Computed values

We ran PET-OMat-S (machine-learned potential) on BaSrZrTaO₆ (P4/nmm, no. 129) (strained +0.75% in shear between [001] and [110]) and found that its total energy per atom referenced to zero strain is 0.146 meV atom⁻¹ and its tangential stress is 0.421 GPa.
We ran DFT-PBEsol on ordered Sn₀.₄Ge₀.₆Se (Immm, no. 71) ((001) in-plane biaxial strain of +3%, no out-of-plane cell relaxation) and found that its total energy per atom referenced to zero strain is 17.45 meV atom⁻¹ and its mean in-plane stress σ_∥ (positive = tensile) is 3.847 GPa.
We ran PET-OMat-S (machine-learned potential) on CePd2Al3In5 (Cm) (-3% biaxial strain in the (100) plane) and found that its total energy per atom referenced to zero strain is 12.41 meV atom⁻¹ and its mean in-plane stress σ_∥ (positive = tensile) is -3.212 GPa.
When ordered Cu₂Zn₀.₅Hg₀.₅SnSe₃Te (Cm, no. 8) (+3% axial strain along [010] at fixed cross-section) is calculated with PET-OMAD-S (machine-learned potential), the total energy per atom referenced to zero strain is 5.971 meV atom⁻¹ and the σ (uniaxial, tension positive) is 2.541 GPa.
We ran SevenNet-0 (machine-learned potential) on CrRu₂Rh₆ (C2/m, no. 12) ((001) in-plane biaxial strain of +2.4%, no out-of-plane cell relaxation) and found that its total energy per atom referenced to zero strain is 25.10 meV atom⁻¹ and its mean in-plane stress σ_∥ (positive = tensile) is 11.17 GPa.
We ran PET-OMat-S+D3(BJ) (machine-learned potential) on ordered Ta₁.₅Nb₀.₅O₅ (P1, no. 1) (+1.5% axial strain in the [100] direction) and found that its total energy per atom referenced to zero strain is 1.401 meV atom⁻¹ and its σ (uniaxial, tension positive) is 2.409 GPa.
We ran rev-vdW-DF2 on ZrTe₅ (zirconium pentatelluride) (Cmcm, no. 63) (-1.5% axial strain in the [001] direction) and found that its total energy per atom referenced to zero strain is 1.582 meV atom⁻¹ and its σ (uniaxial, tension positive) is -1.007 GPa.
We ran r2SCAN+D3(BJ) on C₁₆H₁₀ZnN₄O₂ (P1̄, no. 2) (+2.4% axial strain along [100] at fixed cross-section) and found that its total energy per atom referenced to zero strain is 0.349 meV atom⁻¹ and its σ (uniaxial, tension positive) is 0.364 GPa.
When HfSn₄Se₁₀ (P3̄m1, no. 164) ((0001) plane strained biaxially by +1.5%) is calculated with rev-vdW-DF2, the total energy per atom referenced to zero strain is 3.986 meV atom⁻¹ and the mean in-plane stress σ_∥ (positive = tensile) is 1.609 GPa.
When MnCo₂Zn₃ (Cmmm, no. 65) ((001) in-plane biaxial strain of +1%, no out-of-plane cell relaxation) is calculated with MACE-MPA-0 (machine-learned potential), the total energy per atom referenced to zero strain is 2.389 meV atom⁻¹ and the mean in-plane stress σ_∥ (positive = tensile) is 2.916 GPa.
When Ac₂O₃ (actinium sesquioxide) (P3̄m1, no. 164) ((0001) plane strained biaxially by -1%) is calculated with OFR2, the total energy per atom referenced to zero strain is 2.588 meV atom⁻¹ and the mean in-plane stress σ_∥ (positive = tensile) is -2.226 GPa.
When MnP-type tungsten monophosphide (Pnma, no. 62) (+1.5% axial strain along [010] at fixed cross-section) is calculated with PET-OMAD-S (machine-learned potential), the total energy per atom referenced to zero strain is 3.114 meV atom⁻¹ and the σ (uniaxial, tension positive) is 4.490 GPa.
We ran MACE-MPA-0+D3(BJ) (machine-learned potential) on ZrPtS₄ (P2/m, no. 10) ((100) plane strained biaxially by -1%) and found that its total energy per atom referenced to zero strain is 1.723 meV atom⁻¹ and its mean in-plane stress σ_∥ (positive = tensile) is -1.381 GPa.
When Co₃Al₄ (I4/mmm, no. 139) ((001) plane strained biaxially by -0.75%) is calculated with DFT-PBEsol, the total energy per atom referenced to zero strain is 0.899 meV atom⁻¹ and the mean in-plane stress σ_∥ (positive = tensile) is -1.503 GPa.
We ran DFT-PBEsol on ordered Hf₀.₅Zr₀.₅PtPd₂ (P4/mmm, no. 123) ((110) plane strained biaxially by -0.8%) and found that its total energy per atom referenced to zero strain is 2.037 meV atom⁻¹ and its mean in-plane stress σ_∥ (positive = tensile) is -2.654 GPa.
When RuAl₂ (I4/mmm, no. 139) (-2% axial strain in the [110] direction) is calculated with PET-OMAD-S+D3(BJ) (machine-learned potential), the total energy per atom referenced to zero strain is 4.733 meV atom⁻¹ and the σ (uniaxial, tension positive) is -5.889 GPa.
We ran rev-vdW-DF2 on ordered Sn₀.₅Ge₀.₅Se₀.₅Te₀.₅ (Pm, no. 6) ((001) in-plane biaxial strain of +3%, no out-of-plane cell relaxation) and found that its total energy per atom referenced to zero strain is 10.52 meV atom⁻¹ and its mean in-plane stress σ_∥ (positive = tensile) is 1.943 GPa.
We ran MACE-MPA-0 (machine-learned potential) on HfZrO4 (I41/a) (+1% biaxial strain in the (001) plane) and found that its total energy per atom referenced to zero strain is 3.821 meV atom⁻¹ and its mean in-plane stress σ_∥ (positive = tensile) is 5.234 GPa.
We ran DFT (r2SCAN) on antipolar orthorhombic zirconium oxide ((001) in-plane biaxial strain of +1.6%, no out-of-plane cell relaxation) (remark: doubtful) and found that its total energy per atom referenced to zero strain is 8.468 meV atom⁻¹.
When ordered SbScSe₁.₅Te₁.₅ (R3m, no. 160) ((0001) in-plane biaxial strain of -1.5%, no out-of-plane cell relaxation) is calculated with r2SCAN+D3(BJ), the total energy per atom referenced to zero strain is 4.738 meV atom⁻¹ and the mean in-plane stress σ_∥ (positive = tensile) is -1.806 GPa.
We ran DFT-PBEsol on Sn3SeTe2 (I4/mmm) (+1.5% uniaxial strain along [001], other dimensions held) and found that its total energy per atom referenced to zero strain is 2.604 meV atom⁻¹ and its σ (uniaxial, tension positive) is 1.839 GPa.
We ran r2SCAN+D4 on CH₇N₇O₄ (Pc, no. 7) ((001) plane strained biaxially by +0.75%) and found that its total energy per atom referenced to zero strain is 0.073 meV atom⁻¹ and its mean in-plane stress σ_∥ (positive = tensile) is 0.164 GPa.
When monoclinic zinc tungsten oxide (+2% axial strain along [001] at fixed cross-section) is calculated with DFT-PBEsol, the total energy per atom referenced to zero strain is 3.448 meV atom⁻¹ and the σ (uniaxial, tension positive) is 5.452 GPa.
When 4H-germanium (strained +4.5% in shear between [0001] and [112̄0]) is calculated with BLYP, the total energy per atom referenced to zero strain is 5.617 meV atom⁻¹ and the tangential stress is 1.475 GPa.
When CoRh₃Cu₄Al₈ (Imm2, no. 44) ((001) plane strained biaxially by +1.5%) is calculated with DFT (r2SCAN) (remark: doubtful), the total energy per atom referenced to zero strain is 6.589 meV atom⁻¹.
When PbGeTe₆ (P4/mmm, no. 123) ((110) plane strained biaxially by +2.4%) is calculated with DFT (r2SCAN) (remark: doubtful), the total energy per atom referenced to zero strain is 5.349 meV atom⁻¹.
When ZrHfSe2Te2 (P2/m) (-1.5% uniaxial strain along [100]) is calculated with rev-vdW-DF2, the total energy per atom referenced to zero strain is 0.744 meV atom⁻¹ and the σ (uniaxial, tension positive) is -0.581 GPa.
We ran PET-OMat-S (machine-learned potential) on Fe4IrAl5 (P4/mmm) (+1.6% biaxial strain in the (001) plane) and found that its total energy per atom referenced to zero strain is 4.085 meV atom⁻¹ and its mean in-plane stress σ_∥ (positive = tensile) is 3.191 GPa.
We ran MACE-MPA-0 (machine-learned potential) on K6OSe2 (P-3m1) (+1.5% shear strain between [1-100] and [0001]) and found that its total energy per atom referenced to zero strain is 0.269 meV atom⁻¹ and its tangential stress is 0.191 GPa.
We ran optB88-vdW on B2 IrAl ((111) plane strained biaxially by +1.5%) and found that its total energy per atom referenced to zero strain is 7.577 meV atom⁻¹ and its mean in-plane stress σ_∥ (positive = tensile) is 5.599 GPa.
We ran DFT-PBEsol on PtCu3 (P4/nmm) (-1.2% biaxial strain in the (001) plane) (remark: doubtful) and found that its total energy per atom referenced to zero strain is 1.592 meV atom⁻¹.
When Zr₅Te₄ (I4/m, no. 87) ((001) plane strained biaxially by +1.6%) is calculated with SevenNet-0 (machine-learned potential), the total energy per atom referenced to zero strain is 3.415 meV atom⁻¹ and the mean in-plane stress σ_∥ (positive = tensile) is 1.422 GPa.